Calculated properties

GGA-PBE predicts that cubic Li-Mg-Mn-Ni compound Li8MgMn3Ni4 (P-43m) has a maximum spin magnetic moment on a single atom of 3.610 μ_B.

GGA-PBEsol predicts that Ba3Mn2O8 (R-3m) (+1.5% uniaxial strain along [0001]) has a maximum spin magnetic moment on a single atom of 1.575 μ_B, a total energy per atom referenced to zero strain of 1.121 meV per atom and a uniaxial normal stress (compression negative) of 1.688 GPa.

GGA-PBE predicts that orthorhombic manganese cobalt germanide Mn3Co4Ge4 (Immm) has a maximum spin magnetic moment on a single atom of 3.580 μ_B.

GGA-PBE predicts that cubic cesium molybdenum sodium fluoride Cs2MoNaF6 (Fm-3m) (+1.2% (111) biaxial strain) has a maximum spin magnetic moment on a single atom of 1.710 μ_B, a total energy per atom referenced to zero strain of 1.050 meV per atom and a mean in-plane stress σ_∥ (positive = tensile) of 0.740 GPa.

revTPSS predicts that tetragonal barium europium titanium oxide BaEuTi2O6 (P4/mmm) has a maximum spin magnetic moment on a single atom of 6.314 μ_B.

r²SCAN predicts that ScNiSb (F-43m) (on the lattice of LuNiSb) has a maximum spin magnetic moment on a single atom of 0.000 μ_B.

LDA gives NaCrSe2 (R-3m) a maximum spin magnetic moment on a single atom of 2.888 μ_B. Experiment gives NaCrSe2 (R-3m) an ordered moment of 2.36 μB (for Cr, powder neutron diffraction).

rSCAN predicts that tetragonal Bi2DyO4Cl (P4/mmm) has a maximum spin magnetic moment on a single atom of 4.843 μ_B.

GGA-PBE predicts that orthorhombic lutetium cobalt carbide Lu2CoC4 (Ibam) has a maximum spin magnetic moment on a single atom of 0.380 μ_B.

HSEsol gives CuPbF6 (P-1) (+2.25% shear strain between [001] and [100]) a maximum spin magnetic moment on a single atom of 0.847 μ_B.

GGA-PBEsol predicts that orthorhombic Ca-Al-Mn-Bi compound CaAlMn2Bi4 (Pmm2) has a maximum spin magnetic moment on a single atom of 3.177 μ_B.

PBE+U predicts that tetragonal NiAs2O4 (P4_2/mbc) has a maximum spin magnetic moment on a single atom of 1.790 μ_B.